Computed values

Hf4ZnAlN2 (hafnium zinc aluminum nitride) [P-6m2] by SevenNet-0 (machine-learned potential) => shear modulus (Hill average) 55.66 GPa, Young's modulus (Hill average) 147.8 GPa, elastic constant C11 229.0 GPa, elastic constant C12 99.42 GPa, elastic constant C13 111.7 GPa, elastic constant C33 187.1 GPa
BaIn2SnO6 (barium indium tin oxide) [R3] by SevenNet-l3i5 (machine-learned potential) => shear modulus (Hill average) 45.38 GPa, Young's modulus (Hill average) 120.4 GPa, elastic constant C11 199.7 GPa, elastic constant C12 96.71 GPa, elastic constant C13 70.64 GPa, elastic constant C33 173.8 GPa
Hg6SeSTe4 [C2] by PET-MAD-S 1.6 (machine-learned potential) => shear modulus (Hill average) 8.80 GPa, Young's modulus (Hill average) 21.73 GPa, highest zone-centre vibration of the computed cell 317.4 cm⁻¹, energy of mixing from Hg3SeTe2 and Hg3STe2 in the C2 structure 0.465 meV/atom, Poisson's ratio (Hill average) 0.235, longitudinal speed of sound in a polycrystal 1.776 km/s
Co-Pt-Pd compound CoPt2Pd2 [I4mm] by SevenNet-l3i5 (machine-learned potential) => shear modulus (Hill average) 59.99 GPa, Young's modulus (Hill average) 162.8 GPa, elastic constant C11 329.3 GPa, elastic constant C12 91.19 GPa, elastic constant C13 161.9 GPa, elastic constant C33 225.7 GPa
Cs2N3I [P4/mbm] by SevenNet-l3i5 (machine-learned potential) => shear modulus (Hill average) 6.36 GPa, Young's modulus (Hill average) 16.51 GPa, elastic constant C11 23.20 GPa, elastic constant C12 11.41 GPa, elastic constant C13 7.68 GPa, elastic constant C33 22.87 GPa
Mn2NiAl3 [P4/mmm] by HSE06 hybrid DFT (remark: doubtful) => shear modulus (Hill average) 76.21 GPa, Young's modulus (Hill average) 179.9 GPa, elastic constant C11 210.7 GPa, elastic constant C12 34.30 GPa, elastic constant C13 60.33 GPa, elastic constant C33 125.6 GPa
Ca-Ni-Cu compound Ca2NiCu [Amm2] by MACE-MPA-0 (machine-learned potential) => shear modulus (Hill average) 22.33 GPa, Young's modulus (Hill average) 56.08 GPa, Poisson's ratio (Hill average) 0.256, longitudinal speed of sound in a polycrystal 4.321 km/s, transverse speed of sound in a polycrystal 2.476 km/s, elastic Debye temperature 287.7 K
Cr-Ni-Au-Pd compound Cr2NiAu3Pd2 [Fmmm] by SevenNet-0 (machine-learned potential) => shear modulus (Hill average) 33.69 GPa, Young's modulus (Hill average) 93.91 GPa, highest zone-centre vibration of the computed cell 179.4 cm⁻¹, Poisson's ratio (Hill average) 0.394, longitudinal speed of sound in a polycrystal 3.880 km/s, transverse speed of sound in a polycrystal 1.624 km/s
K2Mg3SiP4 [C222] by PET-OMat-S (machine-learned potential) => shear modulus (Hill average) 12.87 GPa, Young's modulus (Hill average) 33.18 GPa, Poisson's ratio (Hill average) 0.289, longitudinal speed of sound in a polycrystal 4.617 km/s, transverse speed of sound in a polycrystal 2.515 km/s, elastic Debye temperature 286.6 K
KCoTe2 (potassium cobalt telluride) [R3m] by PET-OMat-S (machine-learned potential) => shear modulus (Hill average) 19.34 GPa, Young's modulus (Hill average) 49.38 GPa, elastic constant C11 69.49 GPa, elastic constant C12 23.39 GPa, elastic constant C13 22.70 GPa, elastic constant C33 56.25 GPa
Pb2SnS2Te [P-3m1] by PET-OMAD-S (machine-learned potential) => shear modulus (Hill average) 26.20 GPa, Young's modulus (Hill average) 67.17 GPa, elastic constant C11 85.09 GPa, elastic constant C12 28.78 GPa, elastic constant C13 41.23 GPa, elastic constant C33 69.36 GPa
IrPdCuAl [F-43m] by MACE-MPA-0 (machine-learned potential) => shear modulus (Hill average) 63.44 GPa, Young's modulus (Hill average) 171.4 GPa, elastic constant C11 233.0 GPa, elastic constant C12 171.8 GPa, elastic constant C44 102.9 GPa, Poisson's ratio (Hill average) 0.351